Computed values

compound	symmetry	theory	remark	result
CaLa2Au	No. 166	GGA-PBEsol	-	volume 34.4 Å³ per atom
MnIr7	No. 225	optB86b-vdW	not the ground state	density of states within about 0.2 eV of the Fermi level 1.004 states/eV per atom; spin polarisation near the Fermi level 27.18 %; largest spin moment on one atom 2.530 μB